Computed values

CdLi3 (Fm-3m), ε_[111] = +1.5%, uniaxial by PBEsol -> total energy per atom referenced to zero strain 0.317 meV per atom, tension-positive uniaxial stress 0.566 GPa